Computed values

We ran PBEsol on HSE06 geometries on Si on Hf's site next to a vacancy of O in HfZrO4 in Pc (polar orthorhombic phase, Hf and Zr in alternate (001) planes, charge -1, spin 1/2, on the O site with 2 Hf and 1 Zr at a mean 2.11 Å, about C1 symmetry, nucleus: O with 1 Hf at 2.02 Å and 2 Zr at 2.03 to 2.10 Å, 3.1 Å from the atom with the most spin) and found that its isotropic ¹⁷O hyperfine constant A_iso is -9.00 MHz, its ¹⁷O anisotropic hfi parameter (A∥ − a)/2 is -1.03 MHz, its e²qQ/h for ¹⁷O is -1.00 MHz and its atomic spin population (Voronoi partitioning) is 0.020 electrons.

We ran DD-PBE0 on HSE06 geometries on Y on Al's site next to interstitial O in α-Al2O3 in R-3c (charge -1, spin 1/2, about C1 symmetry, nucleus: O with 3 Al at 1.84 to 2.00 Å and 1 O at 1.86 Å, with the most spin) (remark: this charge is never the stable one) and found that its isotropic ¹⁷O hyperfine constant A_iso is -68.6 MHz, its ¹⁷O anisotropic hfi parameter (A∥ − a)/2 is -92.4 MHz, its e²qQ/h for ¹⁷O is -6.41 MHz and its atomic spin population (Voronoi partitioning) is 0.523 electrons.

We ran PBEsol on HSE06 geometries on the Si_Hf–Sc_Hf center in monoclinic HfO₂ (charge -2, spin 1/2, about C1 symmetry, nucleus: O with 1 Si at 1.68 Å and 2 Hf at 2.11 to 2.19 Å, 1.68 Å from the atom with the most spin) and found that its isotropic ¹⁷O hyperfine constant A_iso is -63.7 MHz, its ¹⁷O anisotropic hfi parameter (A∥ − a)/2 is -7.87 MHz, its e²qQ/h for ¹⁷O is -3.07 MHz and its atomic spin population (Voronoi partitioning) is 0.053 electrons.

When the Ti_Zr–N_O center in monoclinic ZrO₂ (charge +2, spin 1/2, on the O site with 3 Zr at a mean 2.09 Å, about C1 symmetry, nucleus: O with 1 Ti at 1.94 Å and 2 Zr at 2.14 to 2.23 Å, 2.47 Å from the atom with the most spin) is calculated with r2SCAN on HSE06 geometries (remark: in a test radical the isotropic part was over 25% off the all-electron value), the isotropic ¹⁷O hyperfine constant A_iso is -15.2 MHz and the ¹⁷O anisotropic hfi parameter (A∥ − a)/2 is -9.59 MHz.